Simulation summary

| Compound | System | Theory | Remark | Result |
|---|---|---|---|---|
| the transition state for diffusion of H into the ferromagnetic Co(0001) surface | the most weakly bound atom of an adsorbed layer of 14.7 H atoms/nm² (7 per cell), with the others left on the surface, between its most stable site on the surface and that up to 2.15 Å deep | rev-vdW-DF2 | the saddle leads to a state with another adatom moved | maximum host-atom displacement induced by all H atoms in the cell 0.14 angstrom; substrate distortion energy E_dist per cell from all hydrogen atoms combined 0.29 eV |
| transition state for diffusion of H into the Ni-terminated δ-Ni2Si(100) surface | axes b < a < c, the most weakly bound atom of an adsorbed layer of 9.6 H atoms/nm² (5 per cell), with the others left on the surface, between its most stable site up to 2.15 Å deep and that 2.15 to 4.3 Å deep | rev-vdW-DF2 | - | maximum host-atom displacement induced by all H atoms in the cell 0.29 angstrom; substrate distortion energy E_dist per cell from all hydrogen atoms combined 0.60 eV |
| activated complex for oxygen diffusion into the (111) face of iridium | O adlayer at 15.5 atoms nm⁻², 9 per cell, its weakest-bound atom between the most stable site no deeper than 2.15 Å and the most stable site 2.15–4.3 Å deep, other adatoms left on the surface | rev-vdW-DF2 | the saddle leads to a state with a displaced host atom | maximum host-atom displacement induced by all O atoms in the cell 1.69 angstrom; substrate distortion energy E_dist per cell from all oxygen atoms combined 7.13 eV |
| transition-state structure for N diffusing into ZrSi2(021) (Si termination) | axes c < a < b, the most weakly bound atom of an adsorbed layer of 9.8 N atoms/nm² (6 per cell), with the others left on the surface, between its most stable site up to 2.58 Å deep and that 2.58 to 5.16 Å deep | rev-vdW-DF2 | the layer reconstructs the surface, and other reconstructions may be lower | maximum host-atom displacement induced by all N atoms in the cell 1.26 angstrom; substrate distortion energy E_dist per cell from all nitrogen atoms combined 5.62 eV |
| transition-state structure for F diffusing into PtSi(011) (Si termination) | axes b < a < c, 1.3 F atoms/nm², between its most stable site up to 2.37 Å deep and that 2.37 to 4.73 Å deep | rev-vdW-DF2 | - | maximum host-atom displacement 0.71 angstrom; host strain energy E_strain 2.78 eV |
| transition state for diffusion of P into the Si-terminated C54-TiSi2(111) surface | axes a < b < c, 1.5 P atoms/nm², between its most stable site up to 2.15 Å deep and that 2.15 to 4.3 Å deep | rev-vdW-DF2 | the clean surface is partly reconstructed; the saddle leads to a state with a displaced host atom | maximum host-atom displacement 0.83 angstrom; host strain energy E_strain 3.40 eV |
| interstitial O just below the surface of Mo/Si-terminated tetragonal MoSi2(110) | oxygen overlayer of 5.6 atoms/nm² (3 per cell), most loosely bound atom at its most stable interstitial site within a depth of 2.15 Å, others left adsorbed | rev-vdW-DF2 | metastable, as a structure with another adatom moved lies lower | maximum host-atom displacement induced by all O atoms in the cell 1.13 angstrom; substrate distortion energy E_dist per cell from all oxygen atoms combined 1.95 eV |
| interstitial F in the Ru(10-10) subsurface | fluorine overlayer of 10.1 atoms/nm² (7 per cell), most loosely bound atom at its most stable interstitial site 2.15–4.3 Å deep, others left adsorbed | rev-vdW-DF2 | - | maximum host-atom displacement induced by all F atoms in the cell 0.67 angstrom; substrate distortion energy E_dist per cell from all fluorine atoms combined 3.44 eV |
| activated complex for chlorine diffusion into the (0001) face of Ti5Si3 terminated by silicon and titanium | chlorine coverage 2.1 nm⁻², connecting the most favorable sites at most 2.15 Å and 2.15–4.3 Å beneath the surface | rev-vdW-DF2 | - | maximum host-atom displacement 0.38 angstrom; host strain energy E_strain 1.36 eV |
| the transition state for diffusion of O into the stepped Rh(211) surface | the most weakly bound atom of an adsorbed layer of 5.6 O atoms/nm² (4 per cell), with the others left on the surface, between its most stable site on the surface and that up to 2.15 Å deep | rev-vdW-DF2 | - | maximum host-atom displacement induced by all O atoms in the cell 0.99 angstrom; substrate distortion energy E_dist per cell from all oxygen atoms combined 2.21 eV |
| atomic F on the Si-terminated NiSi2(111) surface | the most weakly bound atom of an adsorbed layer of 5.9 F atoms/nm² (3 per cell), with the others left on the surface, most stable site | rev-vdW-DF2 | - | maximum host-atom displacement induced by all F atoms in the cell 0.14 angstrom; substrate distortion energy E_dist per cell from all fluorine atoms combined 0.25 eV |